Computed values

MACE-MPA-0 (machine-learned potential) gives monoclinic Cs$_2$Rb$_2$RhO$_4$ (Cm, monoclinic) an arithmetic mean of the Voigt and Reuss shear moduli of 10.50 GPa, a Young's modulus (Voigt–Reuss–Hill average) of 27.46 GPa, a maximum zone-centre vibrational frequency of the computational cell of 610.2 cm⁻¹, an E$_{mix}$ (ref. Cs$_4$RhO$_4$ and Rb$_4$RhO$_4$, both C2/m) of 6.010 meV per atom, a Poisson's ratio ν$_H$ in the Hill approximation of 0.308 and a polycrystalline P-wave velocity of 2.866 km s⁻¹. HSE06 hybrid DFT predicts that a neutral Sc-on-Mn antisite in Sc2MnS4 (Fd-3m) (28-atom cell) (remark: not the ground state; doubtful: the moment doesn't fit the electron count, so bands are partly filled on this k-mesh) has a computed largest spacing between adjacent energy levels near the Fermi level of 2.113 eV, a computed E$_{LUMO}$ − E$_{HOMO}$ of 0.000 eV, a net spin magnetization integrated over the cell of 15.25 Bohr magnetons and a largest local magnetic moment (spin contribution) of 4.452 Bohr magnetons. r2SCAN meta-GGA predicts that tetragonal MgYAg$_2$ (P4/mmm, tetragonal) has an elastic stiffness constant C$_{33}$ of 104.1 GPa, an elastic stiffness constant C$_{44}$ of 30.98 GPa, a Poisson's ratio ν$_H$ in the Hill approximation of 0.321, a polycrystalline P-wave velocity of 4.001 km s⁻¹, a polycrystalline shear wave velocity of 2.053 km s⁻¹ and a θ$_D$ from elastic constants of 247.8 K. r²SCAN+D3(BJ) gives neutral interstitial yttrium ($\mathrm{Y_{i}}$) in hexagonal YRu$_6$As$_4$ (P$\bar{6}$m2, hexagonal) (33-atom cell, from the pure elements) (remark: doubtful: it includes the strain energy of another functional's geometry) a formation energy of 4.9 eV. HSE06 hybrid DFT gives a (001)-oriented film of Fe$_4$Zn$_3$ (about 10 Å thick ({100} on the underlying cubic axes)) a computed band-gap energy of 0.0 eV. r2SCAN meta-GGA gives cadmium at the aluminum position ($\mathrm{Cd_{Al}}$) in hexagonal TiPtAl (P6$_3$/mmc, hexagonal) (1 in 12) an average distance from the impurity site to the 11 nearest atoms of 2.809 angstrom and a per-atom volume change ΔV/V$_0$ of 0.787 %. BEEF-vdW gives germanium at the iridium position ($\mathrm{Ge_{Ir}}$) in B2 IrAl (1 in 16) an average DOS within approximately ±0.4 eV of the Fermi level of 0.289 states/eV per atom. GGA-PBEsol predicts that a neutral W vacancy (site 2 of 2) in TaNbW2Co12 (P3m1) (48-atom cell, from the pure elements) (remark: doubtful: the cells may be in different spin or electronic states, so their differences needn't come from the stated change) has a formation energy of 4.5 eV. r2SCAN meta-GGA gives germanium at the arsenic position ($\mathrm{Ge_{As}}$) in trigonal TaNbCAs (P$\bar{3}$m1, trigonal) (1 in 8) an energy of substitution of 0.6 eV. MACE-MPA-0 (machine-learned potential) predicts that a (11$\bar{2}$0)-oriented surface of rhombohedral MnPdS$_2$ (R$\bar{3}$m, rhombohedral) (9.3 Å film) has a surface energy per unit area of 0.6 J/m^2. HSE12 predicts that a (111) film of Mn8N (about 8 Å thick) has a largest local magnetic moment (spin contribution) of 3.997 Bohr magnetons. DFT-LDA gives a (100)-oriented surface of orthorhombic CaTiN$_2$ (Pmmn, orthorhombic) (5.4 Å film) an electron affinity (EA) of 2.4 eV. r2SCAN meta-GGA predicts that a neutral palladium antisite on the silicon site ($\mathrm{Pd_{Si}}$) in orthorhombic Pd$_4$Ni$_2$Ge$_2$Si (Amm2, orthorhombic) (36-atom cell, from the pure elements) has a formation energy of 3.9 eV. HSE06 hybrid DFT gives Co substituting for Cd in Cd2SnO4 (Pbam) (1 in 8) (remark: doubtful) a computed largest spacing between adjacent energy levels near the Fermi level of 1.886 eV. r2SCAN meta-GGA predicts that titanium at the scandium position ($\mathrm{Ti_{Sc}}$) in trigonal RbScGeBr$_6$ (P312, trigonal) (1 in 6) has a net spin magnetization integrated over the cell of 1 Bohr magnetons and a largest local magnetic moment (spin contribution) of 0.923 Bohr magnetons. HSE06 hybrid DFT predicts that lead at the aluminum position ($\mathrm{Pb_{Al}}$) (next to 6 Al and 6 Mn) in orthorhombic MnAl$_2$ (Cmcm, orthorhombic) (1 in 24) (remark: not the ground state) has an average DOS within approximately ±0.4 eV of the Fermi level of 0.395 states/eV per atom, a near-E$_F$ spin polarization of -18.69 %, a net spin magnetization integrated over the cell of 43.8 Bohr magnetons and a largest local magnetic moment (spin contribution) of 4.054 Bohr magnetons.